crystal & case & theory & remark & pseudocubic lattice parameter, shortest axis [Å] & intermediate-length cell edge in the pseudocubic setting [Å] & longest pseudocubic lattice parameter [Å] \\
\hline
N-doped antipolar Pbca Hf0.5Zr0.5O2 (3.12% of anion sites) with charge-compensating vacancies on 1.56% of the O sites & epitaxially strained to the (001) plane of the polar phase at 0% biaxial strain, in its own lowest-energy orientation, single Hf16Zr16O61N2 SQS & r²SCAN+rVV10 & not checked against measurements & 5.042 & 5.074 & 5.247 \\
antipolar orthorhombic (Pbca) HfO2 with Al on 12.5% of the cation sites and compensating vacancies on 3.12% of the O sites & clamped to the polar phase's (001) plane at 0% biaxial strain, in its own lowest orientation, one quasi-random Hf28Al4O62 cell & DFT-LDA & not checked against measurements & 4.937 & 4.943 & 5.182 \\
polar o-HfO2 with 6.25% of the cations replaced by Ba and 3.12% of the O sites left vacant as compensation & epitaxially strained to the (001) plane of the polar phase at -2% biaxial strain, in its own lowest-energy orientation, single Hf30Ba2O62 SQS & r²SCAN+rVV10 & not checked against measurements & 4.913 & 5.173 & 5.297 \\
vanadium and nitrogen co-doped monoclinic ZrO2 (P21/c) with cation-site and anion-site dopant fractions of 3.12% and 1.56% respectively & fully relaxed Zr31VO63N supercell, one special quasi-random structure & r²SCAN+rVV10 & not checked against measurements & 5.124 & 5.218 & 5.290 \\
Sc/V-codoped ZrO2 in the antipolar Pbca phase, 6.25 cation% Sc and 6.25 cation% V & fully relaxed Zr28Sc2V2O64 supercell, one special quasi-random structure & DFT (PBEsol) & not checked against measurements & 4.991 & 5.051 & 5.219 \\
polar orthorhombic (Pca21) ZrO2 & clamped to the polar phase's (011) plane at +1% biaxial strain, in its own lowest orientation & r²SCAN+rVV10 & not checked against measurements & 5.062 & 5.091 & 5.323 \\
antipolar o-ZrO2 (Pbca) with 12.5% Ga cation substitution compensated by 3.12% vacancies on the O sublattice & epitaxially strained to the (001) plane of the polar phase at -2% biaxial strain, in its own lowest-energy orientation, single Zr28Ga4O62 SQS & r2SCAN meta-GGA & not checked against measurements & 4.953 & 5.177 & 5.220 \\
polar orthorhombic (Pca21) ZrO2 with Sn on 6.25% of the cation sites & clamped to the polar phase's (001) plane at -2% biaxial strain, in its own lowest orientation, one quasi-random Zr30Sn2O64 cell & DFT-LDA & not checked against measurements & 4.914 & 5.112 & 5.235 \\
polar o-ZrO2 with 6.25% of the cations replaced by Ga and 1.56% of the O sites left vacant as compensation & epitaxially strained to the (111) plane of the polar phase at 0% biaxial strain, in its own lowest-energy orientation, single Zr30Ga2O63 SQS & DFT (PBEsol) & not checked against measurements & 5.039 & 5.060 & 5.250 \\
Hf0.5Zr0.5O2 in the tetragonal P42/nmc structure with Y replacing 6.25% of the cations and H replacing 3.12% of the anions & fully relaxed Hf15Zr15Y2O62H2 supercell, one special quasi-random structure & HSE06 hybrid DFT & not checked against measurements & 5.078 & 5.087 & 5.190 \\
antipolar o-Hf0.5Zr0.5O2 (Pbca) with 12.5% Ga cation substitution compensated by 3.12% vacancies on the O sublattice & epitaxially strained to the (001) plane of the polar phase at -2% biaxial strain, in its own lowest-energy orientation, single Hf14Zr14Ga4O62 SQS & DFT-LDA & not checked against measurements & 4.875 & 5.088 & 5.153 \\
tetragonal (P42/nmc) ZrO2 with Mg on 3.12% of the cation sites, compensating vacancies on 1.56% of the O sites and uncompensated vacancies on 1.56% of the O sites & stress-free, one quasi-random Zr31MgO62 cell & DFT-LDA & not checked against measurements & 5.026 & 5.026 & 5.098 \\
antipolar o-HfO2 (Pbca) with 6.25% Sc cation substitution compensated by 1.56% vacancies on the O sublattice & epitaxially strained to the (001) plane of the polar phase at -1% biaxial strain, in its own lowest-energy orientation, single Hf30Sc2O63 SQS & DFT-LDA & not checked against measurements & 4.927 & 5.038 & 5.123 \\
m-phase Hf0.5Zr0.5O2 (P21/c) containing barium at 6.25% and niobium at 12.5% of all cations & fully relaxed Hf13Zr13Nb4Ba2O64 supercell, one special quasi-random structure & r2SCAN meta-GGA & not checked against measurements; the monoclinic phase is strongly distorted & 5.165 & 5.208 & 5.442 \\
o-Hf0.5Zr0.5O2 (Pca2₁, polar) & epitaxially strained to the (101) plane of the polar phase at -1% biaxial strain, in its own lowest-energy orientation, single Hf16Zr16O64 SQS & DFT (PBEsol) & not checked against measurements & 4.984 & 5.052 & 5.241 \\
polar o-Hf0.5Zr0.5O2 with 3.12% of the cations replaced by Sr and 1.56% of the O sites left vacant as compensation & epitaxially strained to the (001) plane of the polar phase at -1% biaxial strain, in its own lowest-energy orientation, single Zr16Hf15SrO63 SQS & DFT (PBEsol) & not checked against measurements & 4.990 & 5.115 & 5.200 \\
Al,Ti-codoped m-Hf0.5Zr0.5O2 (P21/c), 6.25% Al and 3.12% Ti per cation site, compensating V_O on 1.56% of O sites & fully relaxed Zr15Hf14Al2TiO63 supercell, one special quasi-random structure & r²SCAN+rVV10 & not checked against measurements & 5.107 & 5.137 & 5.307 \\
m-phase Hf0.5Zr0.5O2 (P21/c) containing lanthanum at 12.5% and molybdenum at 6.25% of all cations & fully relaxed Hf13Zr13La4Mo2O64 supercell, one special quasi-random structure & r²SCAN+rVV10 & not checked against measurements; the monoclinic phase is strongly distorted & 5.153 & 5.205 & 5.464 \\